At the MACE-MPA-0 (machine-learned potential) level, Sn7Ge4Si (P3m1) shows a single-crystal elastic constant C44 of 12.82 GPa, a νH of 0.352, a theoretical Vickers hardness (Hv, empirical model) of 2.316 GPa, an aggregate compressional wave velocity VP of 3.545 km/s, a transverse sound velocity vt of the polycrystalline aggregate of 1.692 km/s and a Debye temperature from elastic constants of 183.0 K.
According to DFT-PBEsol, MgY2Cu (Cmmm) has a density of states within about 0.4 eV of the Fermi energy of 0.950 states/eV per atom.